{"formula": "wurtzite AlN", "sg": "P6₃mc, #186", "case": "boron on the aluminum site neighboring boron on the aluminum site (B_Al–B_Al), charge +1, C1 symmetry", "xc": "PBEsol at r2SCAN's lattice", "mean bond length d_B–N over 3 bonds of the defect B that forms the shortest single B–N contact [Å]": 1.524, "mean bond length d_B–N over 3 bonds of the defect B whose shortest bond to N is the longer of the two [Å]": 1.622}
{"formula": "monoclinic ZrO2", "sg": "P21/c", "case": "Hf on Zr's site next to Ta on Zr's site, charge +1, atom: Hf with 7 O at 2.05 to 2.29 Å, part of the defect", "xc": "HSE06 ΔSCF on r2SCAN geometries", "remark": "such values missed their lab check, which had only other elements; the frozen core may make Hf's shifts 10 to 20% too large", "Hf 4f binding energy minus that of hafnium substituting for zirconium in charge state 0 [eV]": 0.24}
{"formula": "O₂Ru", "sg": "P4₂/mnm, #136", "case": "rutile-type structure, in shear on (010) along [001], other stresses relaxed", "xc": "PBEsol", "Cauchy shear stress at 1.4% shear strain [GPa]": 1.61, "Cauchy shear stress at 3.5% shear strain [GPa]": 4.05, "Cauchy shear stress at 7% shear strain [GPa]": 8.08, "Cauchy shear stress at 10.5% shear strain [GPa]": 12.1, "Cauchy shear stress at 14% shear strain [GPa]": 16.0, "Cauchy shear stress at 17.5% shear strain [GPa]": 19.9}
{"formula": "amorphous In-Ga-Zn oxide (In:Ga:Zn = 3:1:1)", "case": "O atom (bonded to 3 In and 1 Zn; 2.91 Å from the defect) at interstitial H (charge -1; as a hydroxyl; nearest metals In at 2.7 Å, In at 2.7 Å, In at 2.7 Å, In at 2.8 Å and Ga at 3.1 Å)", "xc": "r2SCAN", "remark": "such values missed their lab check; a learned potential made the glass; metals trap two of the electrons, and in HSE06 such forms are almost never as stable as charge +1; includes a lasting rearrangement of the glass", "¹⁷O quadrupolar coupling constant C_Q [MHz]": 3.49, "asymmetry ηQ of the quadrupole coupling tensor": 0.43}
{"formula": "amorphous HfO₂ with 6.7 F atoms/nm²", "case": "surface Hf atom (bonded to 5 O and F, and to O of the adsorbate; 3.4 Å below the adsorbate-free surface's top heavy atom) beside intact adsorbed MoO2Cl2, coverage 0.84 per nm²", "xc": "r2SCAN on r2SCAN+rVV10 geometries", "remark": "one small patch, and a learned potential made the glass; the surface is metastable, as it has a lower form; at best metastable, as a reacted form is lower", "Bader effective charge of hafnium in the ground state [e]": 2.65, "net Bader charge of the core-ionized hafnium atom, core-hole charge included [e]": 2.81}
{"formula": "gas-phase DEA of AlCl₂(Me-amd) releasing the Me-amd⁻ anion and neutral AlCl₂", "case": "Me-amd: N,N'-dimethylacetamidinato", "xc": "CCSD(T)//ωB97X-D3(BJ)", "remark": "not checked against measurements", "thermochemical onset at 0 K [eV]": 3.64}
{"formula": "α-cristobalite SiO2(101) with 4.9 OCH3 per nm²", "case": "surface C atom (bonded to 3 H, and to N of the adsorbate; 0.5 Å above the adsorbate-free surface's top heavy atom) beside reacted aniline (split into C7H9N (with CH3 from the slab, with no bond to the surface) and H (on O)), coverage 0.61 per nm²", "xc": "r2SCAN on r2SCAN+rVV10 geometries", "remark": "other products may be lower", "Bader effective charge of carbon in the ground state [e]": 0.37, "net Bader charge of the core-ionized carbon atom, core-hole charge included [e]": -0.75}
{"formula": "a single Co adatom on Al(110)", "xc": "transition-state theory on PBEsol with r2SCAN+rVV10's prefactor", "remark": "the same calculation in r2SCAN+rVV10 missed its lab check on barriers; the adatom is metastable, as it's lower once it enters or rearranges the surface; the prefactor is assumed, and may be tenfold off", "hop frequency per pathway in the second easiest direction at 25 °C [s⁻¹]": 2.7e-17, "hop frequency per pathway in the second easiest direction at 100 °C [s⁻¹]": 2.1e-11, "hop frequency per pathway in the second easiest direction at 250 °C [s⁻¹]": 0.00011, "hop frequency per pathway in the second easiest direction at 400 °C [s⁻¹]": 0.61}
{"formula": "bare β-Si3N4(0001)", "case": "N atom (in C8H19N2Si; bonded to C and Si, and to Si of the surface; N-C 1.49 Å, N-Si 1.75 Å, N-surface Si 1.71 Å) of reacted SiH2(NHtBu)2 (split into C8H19N2Si (on N and Si), H (on Si) and 2 × H (on N)), coverage 0.67 per nm²", "xc": "r2SCAN on r2SCAN+rVV10 geometries", "remark": "the surface is metastable, as it has a lower form; other products may be lower", "Bader effective charge of nitrogen in the ground state [e]": -1.95, "net Bader charge of the core-ionized nitrogen atom, core-hole charge included [e]": -1.54, "Bader electron gain ΔN of the adsorbate in response to core ionization (overestimates the transferred charge)": 0.25}
{"formula": "Ge(110), with one H on each top Ge atom, after adsorbing 0.7 O per nm²", "case": "1.36 nm² cell", "xc": "rev-vdW-DF2//r2SCAN+rVV10", "remark": "r2SCAN+rVV10 missed its lab check on level shifts", "vacuum potential energy step change from the unmodified surface, relative to the deep-slab potential [eV]": 0.16}
{"formula": "reaction Ru(tmm)(CO)3* → Ru(CO)3* + tmm* on Ru(10-15) precovered with 2.4 tmm per nm²", "case": "1.69 nm² cell, tmm: trimethylenemethane", "xc": "harmonic transition-state theory on r2SCAN+rVV10//rev-vdW-DF2", "remark": "the same calculation in rev-vdW-DF2 missed its lab check on clean surfaces' barriers; the barrier may be far too high, as the path may not begin at the reactant's lowest pose; may be too fast, as any rise to the separated fragments isn't counted", "log10(reaction probability per collision from the gas) at 300 °C, site blocking by the layer ignored": 0.0}
{"formula": "NTi₂", "sg": "P4₂/mnm, #136", "case": "iron diffusing by the vacancy mechanism, on Ti's site, paired with a vacancy of Ti", "xc": "PBEsol on r2SCAN geometries", "remark": "not checked against measurements; activation energies built on it missed their lab check", "migration energy in the (001) plane [eV]": 2.36, "upper bound on the barrier to 3D long-range migration, Em [eV]": 2.36, "energy of the highest solute–vacancy exchange transition state above the lowest-energy solute–vacancy pair [eV]": 2.14}
{"formula": "O_i point defect near the interface of a-HfO₂ on a-Al₂O₃", "case": "3.1 Å into the amorphous HfO2 from interface 1, bonded to 2 Hf + 1 O at charge +2, bonded to 3 Hf at charge -2", "xc": "HISS", "remark": "one site in one model; shallow levels aren't counted; includes a wider rearrangement of the stack; the defect moves or rebonds away from this site", "stable charge state q at EF = EV (amorphous HfO₂) [e]": 2, "equilibrium defect charge in the n-type limit, EF = EC of amorphous HfO₂ [e]": -2}
{"formula": "hexagonal La₂O₃", "case": "indium on the lanthanum site (In_La)", "xc": "DD-RSH-CAM", "remark": "r2SCAN misplaces the host's 4f levels; the host's gap may be too wide", "(0/2-) charge transition level above the VBM [eV]": 4.30, "(0/2-) charge transition level below the CBM [eV]": 1.93}
{"formula": "amorphous In-Ga-Zn-O (In:Ga:Zn = 1:4:1)", "case": "O atom (neighbours Ga at 1.80 Å (which has 4 O), Zn at 1.89 Å (4 O), Zn at 1.95 Å (3 O); 2.41 Å from the defect) at an O vacancy holding one H (charge +1; as H on metal; the missing O was bonded to 1 In, 1 Ga and 1 Zn; nearest metals Ga at 2.1 Å, Zn at 2.1 Å, In at 2.7 Å, Ga at 2.7 Å and Zn at 3.1 Å)", "xc": "HSE06 on r2SCAN geometries", "remark": "such values missed their lab check; a learned potential made the glass; the sign means little, as η is near 1", "¹⁷O quadrupolar coupling constant C_Q [MHz]": 4.25, "asymmetry ηQ of the quadrupole coupling tensor": 0.93}
{"formula": "antiparallel two-layer stack with the lower GaS layer on AbbA sites and the upper MgCl₂ layer on CbA sites", "case": "sites lettered from the bottom, anions in capitals, strained to a common lattice", "xc": "optB86b-vdW", "remark": "not checked against measurements", "E_VBM − E_vac (top side) [eV]": -6.253, "conduction band edge with respect to the vacuum level above the slab [eV]": -3.794}
{"formula": "nitrogen on the oxygen site near the interface of a-Al₂O₃ on a-InGaZnO₄", "case": "2.7 Å into the amorphous InGaZnO4 from interface 2, at a site bonded to 1 Ga + 2 In + 1 Zn", "xc": "HSE06", "remark": "one site in one model", "total spin magnetization in charge state -1 [μB]": 0.00, "shortest bond length of the N atom, to Ga, charge state -1 [Å]": 1.888, "q_IAO(N), charge state -1 [e]": -1.11}
{"formula": "amorphous InGaZnO₄ bearing 6.9 OH groups per square nanometer", "case": "surface O atom (bonded to Zn and Ga, and to Ta of the adsorbate; 0.5 Å below the adsorbate-free surface's top heavy atom) beside the adsorbed product of the step O-H* + O-Ta(NMe2)4* → (O)2Ta(NMe2)3* + HNMe2 (earlier: Ta(NMe2)5 binds at O-H and loses NMe2 as HNMe2), coverage 0.86 per nm²", "xc": "r2SCAN on r2SCAN+rVV10 geometries", "remark": "one small patch, and a learned potential made the glass; the surface is metastable, as it has a lower form; the product may have lower forms", "Bader effective charge of oxygen in the ground state [e]": -1.28, "net Bader charge of the core-ionized oxygen atom, core-hole charge included [e]": -0.81}
{"formula": "3C-CSi", "case": "silicon interstitial (Siᵢ), net spin 1 μB at charge +3 and 2 μB at charge +2", "xc": "r2SCAN", "remark": "the spin is unsure; depends on the cell's size; this method missed its lab check", "(3+/2+) charge transition level above the VBM [eV]": 1.26, "(3+/2+) charge transition level below the CBM [eV]": 0.46}
{"formula": "a-SiOₓ (x = 1.5, Si₄₄O₆₆ model)", "case": "reaction Si-O + NH3 → Si-NH2 + H-O of one molecule with one Si-O bond, lowest found in a search over such bonds", "xc": "PBE0-D3(BJ) on r2SCAN+rVV10 geometries", "remark": "barely checked against measurements; the glass is a bond-switching model; probably about 0.2 eV too low, to judge by coupled cluster on molecules", "barrier height ΔE‡ relative to the infinitely separated molecule and glass [eV]": 0.58}
{"formula": "H* on Si-terminated NbSi₂(101̄2) with N preadsorbed at a coverage of 5.9 nm⁻²", "case": "1.53 nm² cell", "xc": "optB88-vdW//rev-vdW-DF2", "remark": "the same calculation in rev-vdW-DF2 missed its lab check on clean surfaces; the surface itself rearranges; the layer has a lower arrangement that the search missed", "H₂(g)-referenced formation energy [eV]": -0.43, "ΔE_ads relative to the clean surface (positive = weaker adsorption) [eV]": -0.01}
{"formula": "SiHCl on Rh(100)", "xc": "r2SCAN+rVV10//rev-vdW-DF2", "remark": "the same calculation in rev-vdW-DF2 missed its lab check", "formation energy (gas-phase references: SiH₄, HCl, H₂) [eV]": -3.15}
{"formula": "gaseous WCl5(NiPr2)", "case": "name: pentachloro(diisopropylamido)tungsten", "xc": "ωB97X-D3(BJ)", "largest Cl–W–N bond angle [°]": 180}
{"formula": "4-layer InSe with AbbA CaaC AccA CbbC stacking", "case": "sites lettered from the bottom, anions in capitals", "xc": "rev-vdW-DF2", "remark": "not checked against measurements; sensitive to the choice of valence shells", "interlayer binding energy per interface [meV/Å^2]": 15.74}